DFT results

HISS run on O vacancy near the interface of orthorhombic HfO2(100) on amorphous SiO2, at a depth of 3.3 Å in amorphous SiO2 from interface 2, 2-fold coordinated by Si (remark: one site in one model; shallow levels aren't counted) finished: favoured charge state with the Fermi level at the valence band edge of orthorhombic HfO2 = 2 e, equilibrium defect charge state for E_F at the orthorhombic HfO2 CBM = 0.00 e